cadmium silicon diphosphide in I-42d, No. 122, Fe_Cd, sublattice concentration 1/10 by GGA-PBEsol => theoretical energy gap between occupied and unoccupied states 0.028 eV
antimony(III) selenide, Bi_Se (site 1 of 2) in a sheet, sublattice concentration 1/18 by HLE17 => theoretical max. energy gap near E_F 0.657 eV, theoretical energy gap between occupied and unoccupied states 0.000 eV
HfTiNbSi6 in Cm, No. 8, neutral V_Si (next to 1 Nb, 5 Si and 4 Ti), 36-atom supercell by HSE03 => D(E) averaged from about 0.4 eV below to about 0.4 eV above E_F 0.455 states/eV per atom
Zr4Ta2Si4C in C2/m by BEEF-vdW => cell volume per atom 18.6 A^3/atom
GeSi5 in P21/m, (010) surface, 7.7 Å film, hydrogen-capped by HISS => ionization potential 5.32 eV
L21 MnCo2Sn by PBEsol+DMFT => max. long-lived d moment (PM state) 3.516 μ_B, max. instantaneous d moment 3.671 μ_B
Sn4GeSi9 in Cm, neutral Sn vacancy (site 4 of 4), 42-atom cell, from the pure elements by GGA-PBEsol (remark: doubtful: a label or description may not fit the structure that was computed) => E_f 1.52 eV
MnZnCr3AlSe8 in R3m by r²SCAN => magnetic moment per atom 1.00 μB per atom